Simulation summary

Within r2SCAN+U, rhombohedral Mg4NiO5 (space group #166) is found to have a magnetic moment per atom of 0.00 μB/atom.